DFT results

Within r²SCAN, Cl at the coincidence interface of Cu(111) with N-terminated TiN(111) (one solute atom per 0.66 nm², matched at 4:3 surface cells, rotated by 30°, TiN strained by -2.4% and -2.4%) (remark: not checked against measurements; an idealized interface, with no sites tried inside the TiN) is found to have a free-surface segregation energy of a substitutional solute in bulk copper, segregated to the TiN fracture surface (negative if bound) of -3.86 eV.
Within r²SCAN, the fcc Cu Σ13 (320)[001] symmetric tilt grain boundary containing Pd (one solute atom per 0.69 nm²) (remark: not checked against measurements) is found to have a segregation energy to the free surface, referenced to a substitutional solute in bulk Cu, without solute migration to another surface site after cleavage (negative favours segregation) of -0.08 eV.
Within r²SCAN, Al at the coincidence interface of Cu(111) with Ta-terminated rock-salt TaN(111) (one solute atom per 0.72 nm², matched at 13:9 surface cells, rotated by 13.9°, TaN strained by -2.3% and -2.3%) (remark: not checked against measurements; an idealized interface, with no sites tried inside the TaN; the partner has distorted; the conductor would break within itself first) is found to have a solute segregation energy to the free Cu fracture surface relative to a substitutional site in bulk Cu (negative if bound) of -0.17 eV.
Within r²SCAN, Sn at the coincidence interface of Cu(111) with Ti(0001) (one solute atom per 0.66 nm², matched at 4:3 surface cells, rotated by 30°, Ti strained by -0.6% and -0.6%) (remark: not checked against measurements; an idealized interface, with no sites tried inside the Ti; the conductor would break within itself first) is found to have an energy change on moving the solute from a substitutional site in bulk copper to the titanium fracture surface (negative if bound) of -1.48 eV.
Within r²SCAN, Mn at the coincidence interface of Cu(111) with Si-terminated 3C-SiC(111) (one solute atom per 0.72 nm², matched at 13:9 surface cells, rotated by 13.9°, SiC strained by -1.4% and -1.4%) (remark: not checked against measurements; an idealized interface, with no sites tried inside the SiC; may not be fully relaxed; the conductor would break within itself first) is found to have a solute segregation energy to the free Cu fracture surface relative to a substitutional site in bulk Cu (negative if bound) of -0.12 eV.
Within r²SCAN, Ti at the coincidence-site interface formed by Cu(111) and wurtzite-type AlN(000-1) with N termination (one solute atom per 0.72 nm², matched at 13:9 surface cells, rotated by 13.9°, AlN strained by -2.2% and -2.2%) (remark: not checked against measurements; an idealized interface, with no sites tried inside the AlN; the fracture surfaces are metastable; the conductor would break within itself first) is found to have a solute segregation energy to the free Cu fracture surface relative to a substitutional site in bulk Cu (negative if bound) of -0.50 eV.
ruthenium at the coincidence-lattice interface of copper (111) with the (0001) face of β-phase Si3N4 (one solute atom per 0.50 nm², matched at 9:1 surface cells, rotated by 0°, Si3N4 strained by -0.3% and -0.3%) was studied in r²SCAN (remark: not checked against measurements; an idealized interface, with no sites tried inside the Si3N4; the conductor would break within itself first; the fracture surfaces are metastable; includes a transfer of charge that parted faces wouldn't have), where its free-surface segregation energy of a substitutional solute in bulk copper, segregated to the Si3N4 fracture surface (negative if bound) equals 0.29 eV.
Pt at the coincidence interface of Cu(111) with bcc Ta(110) (one solute atom per 0.78 nm², matched at 14:10 surface cells, rotated by 10.2°, Ta strained by 3.1% and -2.7%) was studied in r²SCAN (remark: not checked against measurements; an idealized interface, with no sites tried inside the Ta; the conductor would break within itself first), where its energy change on moving the solute from a substitutional site in bulk copper to the tantalum fracture surface (negative if bound) equals -1.01 eV.
Cl solute at the Cu(111)∥BLG coincidence-lattice interface (one solute atom per 0.66 nm², matched at 12:13 surface cells, rotated by 16.1°, graphene strained by -1.5% and -1.5%) was studied in r2SCAN+rVV10 (remark: not checked against measurements; an idealized interface, with no sites tried inside the graphene), where its solute segregation energy to the free Cu fracture surface relative to a substitutional site in bulk Cu (negative if bound) equals -3.85 eV.
Within r²SCAN, tin segregated at the Cu(111)∥Ru(0001) coincidence interface (one solute atom per 0.72 nm², matched at 13:12 surface cells, rotated by 16.1°, Ru strained by -2.7% and -2.7%) (remark: not checked against measurements; an idealized interface, with no sites tried inside the Ru; the conductor would break within itself first) is found to have an energy change on moving the solute from a substitutional site in bulk copper to the ruthenium fracture surface (negative if bound) of -1.52 eV.
Within r²SCAN, Mn segregant at the O-terminated Cu(111)/SiO2(0001) coincidence interface (SiO2 as α-quartz) (one solute atom per 0.66 nm², matched at 4:1 surface cells, rotated by 0°, SiO2 strained by 2.8% and 2.8%) (remark: not checked against measurements; an idealized interface, with no sites tried inside the SiO2; the fracture surfaces are metastable; the conductor would break within itself first; the bare oxygen-rich face may have a lower form) is found to have a solute segregation energy to the free Cu fracture surface relative to a substitutional site in bulk Cu (negative if bound) of -0.24 eV.